DFT results

Within PBEsol ΔSCF on r²SCAN+rVV10 geometries, a C atom (in a molecule with no bond to the surface; bonded to 3 H and C; one of 4 alike) of intact adsorbed Si(OEt)4 on amorphous SiO2 with 4.1 Si-CH3 groups/nm² (at a coverage of 0.69/nm²) (remark: not checked against measurements; one small patch, and a learned potential made the glass) is found to have a core-level C 1s binding-energy shift (relative to C bonded to 3 H and C in gaseous Si(OEt)4) of -1.17 eV.
Within HSE06 ΔSCF on r²SCAN geometries, a silicon–carbon defect pair (Si_{Al}–C_{O}) in α-aluminum(III) oxide (R-3c) (charge -1, atom: C with 1 Si at 1.72 Å and 3 Al at 1.86 to 1.93 Å, part of the defect) (remark: such values missed their lab check) is found to have a C 1s XPS chemical shift vs. C on the Al site (q = +1) of -13.33 eV.
Within r²SCAN ΔSCF on r²SCAN+rVV10 geometries, a C atom (bonded to 3 H and Ga; one of 3 alike) of intact adsorbed GaMe3 on a-Si3N4 with 4.3 NH2 sites and 4.3 NH sites per nm² of surface (at a coverage of 0.86/nm²) (remark: not checked against measurements; one small patch, and a learned potential made the glass; the surface is metastable, as it has a lower form) is found to have a ΔBE(C 1s) vs. C bonded to 3 H and Ga in GaMe3(g) of -2.27 eV, an initial-state part of the C 1s shift (relative to C bonded to 3 H and Ga in gaseous GaMe3) of -1.02 eV and a final-state (screening) part of the C 1s shift (relative to C bonded to 3 H and Ga in gaseous GaMe3) of -1.25 eV.
A C atom (in C5HF6O2; bonded to H and 2 C) of reacted hexafluoroacetylacetone (enol) (split into C5HF6O2 (on Hf) and H (on O)) on bare monoclinic HfO2(-111) (coverage 0.76 per nm²) was studied in HSE06 ΔSCF on r²SCAN+rVV10 geometries (remark: not checked against measurements; other products may be lower), where its ΔE_B(C 1s) relative to C bound to H and 2 C in gaseous H(hfac) equals -1.47 eV.
Within HSE06 ΔSCF on r²SCAN+rVV10 geometries, a C atom (bonded to 3 H and Al; C-Al 1.95 Å) of intact adsorbed AlMe3 on clean amorphous InGaZnO4 surface (at a coverage of 0.86/nm²) (remark: not checked against measurements; one small patch, and a learned potential made the glass; at best metastable, as a reacted form is lower) is found to have a chemical shift of the carbon 1s binding energy relative to carbon bound to 3 H and Al in vapour-phase trimethylaluminium of -0.48 eV.
A C atom (in C6H7; bonded to 3 C, and to Ru of the surface) of reacted Pt(MeCp)Me3 (split into C2H6Pt (on Ru), C6H7 (on Ru) and CH3 (on Ru)) on bare Ru(0001) (coverage 0.99 per nm²) was studied in r²SCAN ΔSCF on r²SCAN+rVV10 geometries (remark: not checked against measurements; other products may be lower), where its core-level C 1s binding-energy shift (relative to C bonded to 3 C and Pt in gaseous Pt(MeCp)Me3, after adding the adsorbate-free surface's work function) equals -1.30 eV, its initial-state part of the C 1s shift (relative to C bonded to 3 C and Pt in gaseous Pt(MeCp)Me3, after adding the adsorbate-free surface's work function) equals 1.04 eV and its final-state (screening) part of the C 1s shift (relative to C bonded to 3 C and Pt in gaseous Pt(MeCp)Me3, after adding the adsorbate-free surface's work function) equals -2.34 eV.
A C atom (bonded to 3 H and C) of intact adsorbed EtOH on clean (110) surface of molybdenum (at a coverage of 0.89/nm²) was studied in RPBE ΔSCF on r²SCAN+rVV10 geometries (remark: not checked against measurements), where its core-level C 1s binding-energy shift (relative to C bonded to 3 H and C in gaseous EtOH, after adding the adsorbate-free surface's work function) equals -0.62 eV.
Within r²SCAN ΔSCF on r²SCAN+rVV10 geometries, a C atom (in C6H19N3Sn; bonded to 3 H and N; one of 6 alike) of reacted Sn(NMe2)4 (split into C6H19N3Sn (with H from the slab, on Si) and C2H6N (on Si)) on silicon (100) surface (2×1) whose dimers each carry one hydrogen atom and one OH group, with all the groups on the same side of the row (at a coverage of 0.85/nm²) (remark: not checked against measurements; other products may be lower) is found to have a C 1s XPS peak shift in binding energy, referenced to the C site bonded to 3 H and N in the gas-phase TDMASn precursor of -0.44 eV, a ΔBE_initial(C 1s) vs. C bonded to 3 H and N in Sn(NMe2)4(g) of 0.96 eV and a final-state (screening) part of the C 1s shift (relative to C bonded to 3 H and N in gaseous Sn(NMe2)4) of -1.40 eV.